Calculated properties

r2SCAN gives a neutral vacant Co site (next to 6 Co, 4 Pt and 2 Rh) in tetragonal Pt$_2$Co$_5$Rh (I4/mmm, No. 139) (calculated in a cell of 32 atoms) an electronic density of states near the Fermi level (within about 0.4 eV) of 0.895 states/eV per atom, a spin polarisation in the vicinity of the Fermi level of -63.46 %, a net μ$_{spin}$ per cell of 44.73 Bohr magnetons and a maximum spin magnetic moment on a single atom of 2.126 Bohr magnetons.

PBEsol predicts that tetragonal MgBaAsH (P4/nmm, No. 129) has a bulk modulus B of 39 GPa.

r2SCAN predicts that neutral interstitial O in monoclinic Fe$_8$Ta$_3$Mg (Cm, No. 8) (calculated in a cell of 36 atoms) has an electronic density of states near the Fermi level (within about 0.4 eV) of 0.652 states/eV per atom, a spin polarisation in the vicinity of the Fermi level of 5.94 %, a net μ$_{spin}$ per cell of 45.96 Bohr magnetons and a maximum spin magnetic moment on a single atom of 2.533 Bohr magnetons.

PBEsol predicts that a neutral vacant Fe site in tetragonal AlFeLa$_2$O$_6$ (I4/m, No. 87) (calculated in a cell of 40 atoms) (remark: not the ground state) has a net μ$_{spin}$ per cell of 6 Bohr magnetons and a maximum spin magnetic moment on a single atom of 1.621 Bohr magnetons.

SCAN0 gives YAP (AlYO$_3$) a computed electronic band gap of 8.60 eV.

OFR2 gives P substituting for As in cubic PdRuAs (F$\bar{4}$3m, No. 216) (substitution level 1/16) an electronic density of states near the Fermi level (within about 0.4 eV) of 0.502 states/eV per atom.

r2SCAN gives a neutral He interstitial in La2Pd3Zn4Al (P-4m2) (30-atom cell, from the pure elements) an E$_f$ of 1.77 eV.

PBEsol gives the (100) surface plane of orthorhombic Hg$_2$CdS$_3$ (Imm2, No. 44) (t$_{film}$ = 4.1 Å) a γ$_{surf}$ of 0.25 J/m^2.